We ran r2SCAN meta-GGA on monoclinic GaGe3N5 in Pm, No. 6 and found that its density is 5.44 g/cm³, its energy above competing phases is 41 meV/atom and its cohesive energy is 4.50 eV/atom. When BeGeW2Te6 in P1 is calculated with r2SCAN+rVV10, the density is 7.72 g/cm³, the energy above competing phases is 57 meV/atom, the cohesive energy is 4.09 eV/atom and the states at Fermi level is 0.16 per eV per atom. When monoclinic CoGa2TiO6 in C2/c, No. 15 is calculated with r2SCAN+U, the density is 5.18 g/cm³. When orthorhombic KLi4Ba3H11 in P212121, No. 19 is calculated with r2SCAN meta-GGA, the density is 3.14 g/cm³, the energy above competing phases is 33 meV/atom and the cohesive energy is 2.59 eV/atom. We ran r2SCAN+U+rVV10 on triclinic BiMnF6 in P-1, No. 2 and found that its density is 5.52 g/cm³ and its energy above competing phases is 60 meV/atom. We ran r2SCAN meta-GGA on TmPtScO5 in C2/c and found that its density is 8.58 g/cm³ and its energy above competing phases is 100 meV/atom. When rhombohedral Rh2Se3 in R-3, No. 148 is calculated with r2SCAN meta-GGA, the density is 7.44 g/cm³, the energy above competing phases is 45 meV/atom, the cohesive energy is 4.15 eV/atom and the states at Fermi level is 0.20 per eV per atom. When hexagonal Ti2In in P63/mmc, No. 194 is calculated with GGA-PBEsol, the density is 6.51 g/cm³, the energy above competing phases is 34 meV/atom and the states at Fermi level is 1.47 per eV per atom. We ran r2SCAN+rVV10 on BiAl3O6 in P-31m and found that its density is 5.58 g/cm³, its energy above competing phases is 162 meV/atom and its cohesive energy is 5.80 eV/atom. When trigonal Sb4Si2Te3 in P-3m1, No. 164 is calculated with r2SCAN+D4, the density is 5.54 g/cm³ and the states at Fermi level is 0.004 per eV per atom. We ran r2SCAN meta-GGA on monoclinic ScFe3Al2 in C2/m, No. 12 and found that its density is 5.24 g/cm³, its energy above competing phases is 180 meV/atom, its cohesive energy is 4.32 eV/atom and its states at Fermi level is 0.57 per eV per atom. When orthorhombic YScO3 in Ibca, No. 73 is calculated with r2SCAN meta-GGA, the density is 4.51 g/cm³, the energy above competing phases is 38 meV/atom and the cohesive energy is 7.16 eV/atom. In the lab, YScO3 (perovskite, Pnma) shows a density of 4.931 g/cm³ (from unit-cell volume).